[r²SCAN] HfNb₂C₂ (space group Immm, No. 71), (010) surface plane: E_vac − EF = 3.8 eV
[r²SCAN] Li₂CdSnS₄ (space group Pmn2₁, No. 31): static k value = 8